Computed values

When cubic NiAl (nickel monoaluminide) (Pm-3m) is calculated with RPBE + defect scattering theory (remark: not checked against measurements), the Δρ$_0$ per at.% excess Ni, Ni_Al antisite-compensated, dilute limit is 3.66 μΩ cm and the dilute-limit residual resistivity increase per at.% of excess Al, off-stoichiometry accommodated by vacancies on the Ni sublattice is 7.78 μΩ cm.